{"formula": "CaYGa", "sg": "Pnma", "xc": "r²SCAN", "average net Bader charge per Ca atom [e]": 1.25, "average net Bader charge per Y atom [e]": 1.35, "average net Bader charge per Ga atom [e]": -2.60}
{"formula": "La2MgIn2", "sg": "P4/mbm", "xc": "r²SCAN", "average net Bader charge per La atom [e]": 1.25, "average net Bader charge per Mg atom [e]": 0.97, "average net Bader charge per In atom [e]": -1.73}
{"formula": "ordered Mg2RhSn0.5Si0.5", "sg": "P-6m2", "xc": "r²SCAN", "average net Bader charge per Mg atom [e]": 1.53, "average net Bader charge per Rh atom [e]": -2.61, "average net Bader charge per Sn atom [e]": -0.34, "average net Bader charge per Si atom [e]": -0.55}
{"formula": "BaRhSi", "sg": "P4/nmm", "xc": "r2SCAN+rVV10", "average net Bader charge per Ba atom [e]": 0.97, "average net Bader charge per Rh atom [e]": -1.04, "average net Bader charge per Si atom [e]": 0.07}
{"formula": "BaEu6H2Si3B6O26", "sg": "P6mm", "xc": "r²SCAN", "average net Bader charge per Ba atom [e]": 1.67, "average net Bader charge per Eu atom [e]": 2.18, "average net Bader charge per H atom [e]": 0.61, "average net Bader charge per Si atom [e]": 3.31, "average net Bader charge per B atom [e]": 2.44, "average net Bader charge per O atom [e]": -1.56}
{"formula": "Hf5Rh6Pd", "sg": "Immm", "xc": "r²SCAN", "average net Bader charge per Hf atom [e]": 1.70, "average net Bader charge per Rh atom [e]": -1.31, "average net Bader charge per Pd atom [e]": -0.63}
{"formula": "Ca5Ag2Cd", "sg": "I4/mcm", "xc": "r²SCAN", "average net Bader charge per Ca atom [e]": 1.25, "average net Bader charge per Ag atom [e]": -1.80, "average net Bader charge per Cd atom [e]": -2.66}
{"formula": "La2Mg5Ag5", "sg": "Pmmm", "xc": "r²SCAN", "average net Bader charge per La atom [e]": 1.35, "average net Bader charge per Mg atom [e]": 1.20, "average net Bader charge per Ag atom [e]": -1.74}
{"formula": "Rb3ZnBr5", "sg": "Pnma", "xc": "r2SCAN+rVV10", "average net Bader charge per Rb atom [e]": 0.85, "average net Bader charge per Zn atom [e]": 1.00, "average net Bader charge per Br atom [e]": -0.71}
{"formula": "Sr2PdScO6", "sg": "P21/c", "xc": "r²SCAN", "average net Bader charge per Sr atom [e]": 1.63, "average net Bader charge per Pd atom [e]": 1.65, "average net Bader charge per Sc atom [e]": 2.06, "average net Bader charge per O atom [e]": -1.16}
{"formula": "Cu2GeTe2S", "sg": "Imm2", "xc": "r²SCAN", "average net Bader charge per Cu atom [e]": 0.30, "average net Bader charge per Ge atom [e]": 0.71, "average net Bader charge per Te atom [e]": -0.28, "average net Bader charge per S atom [e]": -0.76}
{"formula": "PuSn3", "sg": "Pm-3m", "xc": "r²SCAN", "average net Bader charge per Pu atom [e]": 1.12, "average net Bader charge per Sn atom [e]": -0.37}
{"formula": "Ru2Rh", "sg": "C2/m", "xc": "r²SCAN", "average net Bader charge per Ru atom [e]": 0.08, "average net Bader charge per Rh atom [e]": -0.17}
{"formula": "C12H16CdK2N12O16", "sg": "C2/m", "xc": "r2SCAN+rVV10", "average net Bader charge per K atom [e]": 0.91, "average net Bader charge per Cd atom [e]": 1.37, "average net Bader charge per C atom [e]": 1.97, "average net Bader charge per O atom [e]": -1.26, "average net Bader charge per N atom [e]": -1.34, "average net Bader charge per H atom [e]": 0.58}
{"formula": "Ti6Ni7Ga16", "sg": "Fm-3m", "xc": "r²SCAN", "average net Bader charge per Ti atom [e]": 1.28, "average net Bader charge per Ni atom [e]": -0.63, "average net Bader charge per Ga atom [e]": -0.20}
{"formula": "Sr2ScPaO6", "sg": "P21/c", "xc": "r²SCAN", "average net Bader charge per Sr atom [e]": 1.61, "average net Bader charge per Sc atom [e]": 2.11, "average net Bader charge per Pa atom [e]": 2.87, "average net Bader charge per O atom [e]": -1.37}
{"formula": "cobalt distannide", "sg": "C2/m", "xc": "r²SCAN", "average net Bader charge per Co atom [e]": -0.36, "average net Bader charge per Sn atom [e]": 0.18}
{"formula": "NbAgAu2", "sg": "P4/mmm", "xc": "r²SCAN", "average net Bader charge per Nb atom [e]": 1.10, "average net Bader charge per Ag atom [e]": 0.13, "average net Bader charge per Au atom [e]": -0.61}
{"formula": "Zr8ZnC4", "sg": "I4/m", "xc": "r²SCAN", "average net Bader charge per Zr atom [e]": 1.30, "average net Bader charge per Zn atom [e]": -1.21, "average net Bader charge per C atom [e]": -2.29}
{"formula": "Pd3CuZn4", "sg": "P4/mmm", "xc": "r²SCAN", "average net Bader charge per Pd atom [e]": -0.48, "average net Bader charge per Cu atom [e]": -0.17, "average net Bader charge per Zn atom [e]": 0.40}
{"formula": "In4Ge", "sg": "C2/m", "xc": "r²SCAN", "average net Bader charge per In atom [e]": 0.06, "average net Bader charge per Ge atom [e]": -0.26}
{"formula": "Y3Ru2Ir", "sg": "P4/mmm", "xc": "r²SCAN", "average net Bader charge per Y atom [e]": 1.57, "average net Bader charge per Ru atom [e]": -1.50, "average net Bader charge per Ir atom [e]": -1.70}
{"formula": "Sr2MgRhZn6", "sg": "R-3m", "xc": "r²SCAN", "average net Bader charge per Sr atom [e]": 1.35, "average net Bader charge per Mg atom [e]": 1.36, "average net Bader charge per Rh atom [e]": -1.23, "average net Bader charge per Zn atom [e]": -0.47}
{"formula": "Sc6TaO12", "sg": "R-3", "xc": "r²SCAN", "average net Bader charge per Sc atom [e]": 2.12, "average net Bader charge per Ta atom [e]": 3.04, "average net Bader charge per O atom [e]": -1.31}